DFT results

According to r2SCAN+rVV10, sanguite (KCuCl3) (P21/c) has a hydrostatic pressure coefficient of the energy gap of -14.1 meV/GPa, a calculated hydrostatic deformation potential of the gap (dE_g/dlnV) of 0.28 eV, a calculated a<sub>V</sub> (lowest direct gap) of 0.17 eV, a logarithmic volume derivative of the magnetic moment of 0.05 and a bulk modulus B of 19.9 GPa.
At the r2SCAN meta-GGA level, AgInS<sub>2</sub> (AIS) (R-3m, #166) shows a hydrostatic pressure coefficient of the energy gap of 48.7 meV/GPa, a calculated hydrostatic deformation potential of the gap (dE_g/dlnV) of -2.75 eV, a calculated a<sub>V</sub> (lowest direct gap) of -1.95 eV and a bulk modulus B of 56.5 GPa. As measured, AgInS2 (chalcopyrite, I-42d) has a bulk modulus of 54.1 GPa.